Within r2SCAN ΔSCF on r2SCAN+rVV10 geometries, a Si atom (bonded to 3 Rh of the surface) of intact adsorbed SiH2 on clean Rh(111) (θ = 1.01 nm⁻²) (remark: its lab check passed, but had no case like this; partly dissociated, with a bond stretched by over 18%; at best metastable, as a reacted form is lower) is found to have a Si 2p3/2 core-level binding energy relative to EF (calibrated against one experimental peak) of 99.00 eV.

A Si atom (in C5H16NSi2; bonded to N and 2 C, and to Co of the surface) of reacted SiMe3(NHSiMe3) (split into C5H16NSi2 (on Co) and CH3 (on Co)) on clean Co(0001) (θ = 0.68 nm⁻²) was studied in r2SCAN ΔSCF on r2SCAN+rVV10 geometries (remark: its lab check passed, but had no case like this; other products may be lower), where its Si 2p3/2 core-level binding energy relative to EF (calibrated against one experimental peak) equals 99.80 eV.

A surface Si atom (bonded to H and 2 Si, and to Br of the adsorbate; 0.6 Å above the adsorbate-free surface's top heavy atom) beside reacted Br2 (split into 2 × Br (on Si)) on Si(111), with one H on each top Si atom (coverage 0.87 per nm²) was studied in PBEsol ΔSCF on r2SCAN+rVV10 geometries (remark: its lab check passed, but had no case like this; other products may be lower), where its Si 2p3/2 BE (vs. E_vac of the adsorbate-free surface, one-point calibration to experiment) equals 104.93 eV and its Si 2p3/2 BE shift from the substrate signal equals 0.81 eV.

Within r2SCAN ΔSCF on r2SCAN+rVV10 geometries, a Si atom (in C4H12N2Si; bonded to 2 N, and to N of the surface) of the adsorbed product of the step N-SiH(NMe2)2* + H → N-Si(NMe2)2* + H2 (earlier: SiH(NMe2)3 binds at N-H and loses NMe2 as HNMe2) on NH2- and NH-covered beta-phase Si3N4(0001) (6.0 and 6.0 per nm², respectively) (θ = 0.67 nm⁻²) (remark: its lab check passed, but had no case like this; the product may have lower forms) is found to have a Si 2p3/2 BE (vs. E_vac of the adsorbate-free surface, one-point calibration to experiment) of 104.73 eV, a Si 2p3/2 BE shift from the substrate signal of 0.06 eV, an initial-state contribution to the Si 2p3/2 core-level shift relative to the substrate peak of 0.08 eV and a Si 2p3/2 core-level shift from the substrate line (final-state part only) of -0.02 eV.

Within PBEsol ΔSCF on r2SCAN+rVV10 geometries, a Si atom (bonded to 2 H and 2 N, and to 3 Ru of the surface) of intact adsorbed SiH2(NEt2)2 on Ru(0001) slab with H adatoms in threefold fcc sites at full monolayer coverage (θ = 0.63 nm⁻²) (remark: its lab check passed, but had no case like this; at best metastable, as a reacted form is lower) is found to have a Si 2p3/2 core-level binding energy relative to EF (calibrated against one experimental peak) of 100.61 eV.

A surface Si atom (bonded to 3 O and F, and to O of the adsorbate; 1.3 Å below the adsorbate-free surface's top heavy atom) beside intact adsorbed AlMe2(OiPr) on SiO2(101) (α-cristobalite, 4.9 F nm⁻²) (θ = 0.61 nm⁻²) was studied in r2SCAN ΔSCF on r2SCAN+rVV10 geometries (remark: its lab check passed, but had no case like this), where its Si 2p3/2 BE (vs. E_vac of the adsorbate-free surface, one-point calibration to experiment) equals 109.92 eV, its Si 2p3/2 BE shift from the substrate signal equals 0.14 eV, its initial-state contribution to the Si 2p3/2 core-level shift relative to the substrate peak equals 0.36 eV and its Si 2p3/2 core-level shift from the substrate line (final-state part only) equals -0.22 eV.

A surface Si atom (bonded to 3 C, and to C of the adsorbate; 0.1 Å below the adsorbate-free surface's top heavy atom) beside intact adsorbed acetylacetone (enol) on clean 4H-SiC(11-20) surface (θ = 0.93 nm⁻²) was studied in PBEsol ΔSCF on r2SCAN+rVV10 geometries (remark: at best metastable, as a reacted form is lower), where its Si 2p3/2 BE (vs. E_vac of the adsorbate-free surface, one-point calibration to experiment) equals 105.20 eV and its Si 2p3/2 BE shift from the substrate signal equals -0.37 eV.

A surface Si atom (bonded to 4 Ti and Si, and to Ti of the adsorbate; 0.1 Å above the adsorbate-free surface's top heavy atom) beside reacted TiCp(NMe2)3 (split into C6H18N3Ti (on Si and Ti) and C5H5 (on Ti)) on bare C54-TiSi2(001) (coverage 0.64 per nm²) was studied in RPBE ΔSCF on r2SCAN+rVV10 geometries (remark: its lab check passed, but had no case like this; the thin slab distorts; the surface is metastable, as it has a lower form; other products may be lower), where its Si 2p3/2 core-level binding energy relative to EF (calibrated against one experimental peak) equals 99.12 eV and its Si 2p3/2 BE shift from the substrate signal equals 0.04 eV.